Simulation summary

We ran r²SCAN+D3(BJ) on NbSeTe (R3m) and found that its mean density of states in a window of roughly ±0.2 eV centred on E$_F$ is 0.966 states/eV per atom and its avg. Fermi velocity v$_F$ is 2.172 10⁵ m/s.
When the (010) surface of Hf2CoSn (P21/m) (5.4 Å film) is calculated with HSE06, the mean density of states in a window of roughly ±0.2 eV centred on E$_F$ is 0.435 states/eV per atom.
We ran HSE06 on the (11-20) BaGa$_2$Pt surface (R-3m, no. 166) (4.3 Å thick film) and found that its mean density of states in a window of roughly ±0.2 eV centred on E$_F$ is 0.472 states/eV per atom.
We ran HSE06 on the (001) AlO$_5$Ti$_2$ surface (Cmcm, no. 63) (4.8 Å thick film) and found that its mean density of states in a window of roughly ±0.2 eV centred on E$_F$ is 0.365 states/eV per atom.